Computed values

ZrGe$_2$O$_6$ (P4$_2$/mnm) by r2SCAN meta-GGA => average surface energy γ$_{avg}$ of the Wulff particle 0.60 J/m², area fraction of the dominant facet family in the Wulff shape 97 %, flatness of the Wulff construction 1, Wulff shape elongation 1.3, sphericity of the Wulff shape 0.85, 5 nm particle formation energy -2.293 eV atom⁻¹
Ta$_2$Ti$_2$C$_3$ (R-3m), face: (0 1 2) by r2SCAN meta-GGA => average surface energy γ$_{avg}$ of the Wulff particle 2.22 J/m², area fraction of the dominant facet family in the Wulff shape 91.7 %, flatness of the Wulff construction 1, Wulff shape elongation 1.06, sphericity of the Wulff shape 0.82, 5 nm particle formation energy -0.653 eV atom⁻¹